Calculated properties

amorphous HfO2 with 6.7 OH per nm², reaction MeSO3H → O3SMe* + H* (by O-H scission; MeSO3H = methanesulfonic acid), 1.19 nm² cell
functional: optB88-vdW//r2SCAN+rVV10
remark: not checked against measurements; one patch of a glass that a learned potential made
ΔE, separated reactants → adsorbed products: -1.98 eV

Ta(NH2)Br(a) + H(a) → Ta(NH2)(a) + HBr(a) on an ε-TaN(10-11) slab terminated by N atoms
functional: optB88-vdW//rev-vdW-DF2
remark: this method puts whole depositions too far uphill
energy change of the surface reaction, each species adsorbed on its own: 2.91 eV

reaction Ti(N(CH3)2)2(Cp)* → Ti(N(CH3)2)2* + (Cp)* on Si-terminated C49-TiSi2(021) (axes a < c < b)
functional: RPBE//rev-vdW-DF2
remark: this method puts whole depositions too far uphill
energy change of the surface reaction, each species adsorbed on its own: 0.00 eV

elementary step cyclo[CH(SiI)CHCHCHCH]_ads → Cp_ads + SiI_ads at the silicon-terminated NiSi2(111) surface
functional: optB88-vdW//rev-vdW-DF2
remark: not checked against measurements
energy change of the surface reaction, each species adsorbed on its own: 0.18 eV

*CH2CCH2 → *CH2CCH + *H over Mo(321)
functional: r2SCAN+rVV10//rev-vdW-DF2
remark: not checked against measurements
energy change of the surface reaction, each species adsorbed on its own: -0.83 eV

clean TiN(100), reaction SiMe2(nBu)(NMe2) → C8H20NSi* + H* (by C-H scission, with the H going to the surface's N; SiMe2(nBu)(NMe2) = butyl(dimethylamino)dimethylsilane), 1.16 nm² cell
functional: rev-vdW-DF2//r2SCAN+rVV10
remark: not checked against measurements
ΔE, separated reactants → adsorbed products: -0.35 eV

reaction Ru(dmbd)* → Ru(CH3C(CH)C(CH2)CH3)* + H* on Ru(10-15), dmbd: 2,3-dimethylbutadiene
functional: RPBE//rev-vdW-DF2
remark: this method puts whole depositions too far uphill
energy change of the surface reaction, each species adsorbed on its own: -0.12 eV

the reaction CH3CHCH2N(CH3)CH3* → CH3CHCH2* + N(CH3)2* on Al-terminated θ-CuAl2(001)
functional: r2SCAN+rVV10//rev-vdW-DF2
remark: not checked against measurements
energy change of the surface reaction, each species adsorbed on its own: -0.60 eV

*BF2 → *BF + *F over Rh(211)
functional: r2SCAN+rVV10//rev-vdW-DF2
remark: not checked against measurements; the slab's lower magnetic state isn't used
energy change of the surface reaction, each species adsorbed on its own: -0.18 eV

clean (110) facet of W, reaction HfCp(NMe2)3 → C11H22HfN3* + H* (by C-H scission; HfCp(NMe2)3 = (cyclopentadienyl)tris(dimethylamido)hafnium) at a full inhibitor layer of methanesulfonic acid (bound by MeSO3H → CH3SO3* + ½ H2; 6.1 per nm²), less one molecule per cell,, 1.48 nm² cell
functional: r2SCAN+rVV10
remark: not checked against measurements; the inhibitors move aside, over an unknown barrier
ΔE, separated reactants → adsorbed products: 1.23 eV

decomposition of chemisorbed or physisorbed CH2CCCHCHCH to surface-bound CH2CCCHCHC and H on Al/Ir-terminated IrAl(110)
functional: r2SCAN+rVV10//rev-vdW-DF2
remark: not checked against measurements
energy change of the surface reaction, each species adsorbed on its own: 0.13 eV

CH3CH(a) → CH3C(a) + H(a) on the Al-terminated (110) face of Al3Ta
functional: rev-vdW-DF2
remark: not checked against measurements
energy change of the surface reaction, each species adsorbed on its own: 0.56 eV